DFT (PBE) run on PrNiGe (Pnma, no. 62) finished: enthalpy of formation = -0.7 eV/atom
r2SCAN meta-GGA run on Rb₂SiF₆ (Fm-3m, no. 225) finished: enthalpy of formation = -3.4 eV/atom; vs experimental value: formation enthalpy -678.4 kcal/mol (298 K)
DFT (PBE) run on CoAl₂CrO₆ (R3, no. 146) finished: enthalpy of formation = -2.2 eV/atom
r2SCAN meta-GGA run on NaSbN₂ (R-3m, no. 166) finished: enthalpy of formation = 0.0 eV/atom
HSE06 hybrid DFT run on PbPdF₄ (I4/mcm, no. 140) finished: enthalpy of formation = -1.9 eV/atom
r²SCAN+rVV10 run on PbIF (P4/nmm) finished: enthalpy of formation = -1.7 eV/atom
r2SCAN meta-GGA run on CaMnO₂ (Fd-3m, no. 227) finished: enthalpy of formation = -2.5 eV/atom
DFT (PBE) run on Fe2MoO6 (P42/mmc) finished: enthalpy of formation = -1.4 eV/atom
r²SCAN+U run on K₂NaNiF₆ (I4/mmm, no. 139) finished: enthalpy of formation = -2.7 eV/atom
r²SCAN+rVV10 run on Fe₂CoPt (Fm-3m, no. 225) finished: enthalpy of formation = -0.2 eV/atom
r2SCAN meta-GGA run on Co2AsS3 (P21) finished: enthalpy of formation = -0.4 eV/atom
DFT (PBE) run on YUB₈ (Cmmm, no. 65) finished: enthalpy of formation = -0.5 eV/atom
r2SCAN meta-GGA run on cubic spinel NiRh₂O₄ finished: enthalpy of formation = -0.9 eV/atom
r²SCAN+U run on KCoVO₄ (Cc, no. 9) finished: enthalpy of formation = -2.1 eV/atom
r²SCAN+U run on CaFeVO₅ (C2/c, no. 15) finished: enthalpy of formation = -2.5 eV/atom
r2SCAN meta-GGA run on Mn₃GeB (Pm-3m, no. 221) finished: enthalpy of formation = -0.1 eV/atom